Calculated properties

- L12 MnNi3 in Pm-3m, (311) surface, 5.3 Å film: HISS net magnetic moment μ 1.7 μB/atom
- PdNi4, (100) film, about 7 Å thick ({211} on the underlying cubic axes), with Fe for the outermost Ni: DFT-PBEsol net magnetic moment μ 1.0 μB/atom
- AlBa2O6Ru in Fm-3m: r²SCAN+D3(BJ) (remark: not the ground state) net magnetic moment μ 0.3 μB/atom
- Fe2Co3Ge in P-3m1, (10-10) surface, 13.8 Å film: MVS net magnetic moment μ 1.8 μB/atom
- TiCr2O6 in P-31m: MS2 net magnetic moment μ 0.4 μB/atom
- Fe3In4 in C2/m: DFT-r2SCAN net magnetic moment μ 1.1 μB/atom
- Ba2HoNbO6 in Fm-3m, (110) surface, 8.9 Å film: DFT-HSE06 net magnetic moment μ 0.4 μB/atom
- Sn2V in P6422, (0001)-oriented surface, film 7.3 angstroms in thickness: DFT-HSE06 net magnetic moment μ 1.0 μB/atom
- FeHf2Mn3 in P63/mmc, (10-10)-oriented surface, film 4.2 angstroms in thickness: DFT-PBEsol net magnetic moment μ 1.4 μB/atom
- VNi6Ge6 in P6/mmm: DFT (LDA) net magnetic moment μ 0.2 μB/atom
- ErZn, (110)-oriented film, approx. thickness 7 Å, Y instead of the outermost Er: DFT-PBEsol net magnetic moment μ 0.5 μB/atom
- Co2PdPt in P4/nmm: DFT-HSE06 net magnetic moment μ 1.2 μB/atom
- CoFe3Ni, (11-20)-oriented film, approx. thickness 7 Å, Al instead of the outermost Fe: DFT-PBEsol net magnetic moment μ 1.2 μB/atom
- Ca3Co4Ga2 in C2/m, (110)-oriented surface, film 7.6 angstroms in thickness: DFT-r2SCAN net magnetic moment μ 0.6 μB/atom
- Ir3Co in R-3m: PBEsol+SOC net magnetic moment μ 0.4 μB/atom
- Fe2RhAu5Al4 in I4/mmm: DFT-PBEsol net magnetic moment μ 0.5 μB/atom
- CCr2La2Si2 in I4/mmm, (100)-oriented surface, film 4.0 angstroms in thickness: DFT-r2SCAN net magnetic moment μ 0.9 μB/atom
- Pt4RuTa in F-43m: DFT-r2SCAN net magnetic moment μ 0.2 μB/atom
- L12 FeNi3 in Pm-3m: PBEsol+SOC net magnetic moment μ 1.2 μB/atom; vs experimental value: saturation moment per atom 1.22 μB (single crystal, 300 K, atomically ordered, volume magnetization)
- RhPd4Ni4 in I4/mmm, (110) surface, 11.2 Å film: r²SCAN+rVV10 net magnetic moment μ 0.7 μB/atom
- Ca5Ir2O12Sr in P1: sX-LDA net magnetic moment μ 0.3 μB/atom
- CoPdNi2 in R3m, (11-20) surface, 3.8 Å film: DFT-r2SCAN net magnetic moment μ 1.0 μB/atom
- VCo4Al5 in P4/mmm, (101) surface, 11.0 Å film: DFT-r2SCAN (remark: doubtful) net magnetic moment μ 0.3 μB/atom
- CuO8Pd4 in R3m: DFT-PBEsol net magnetic moment μ 0.0 μB/atom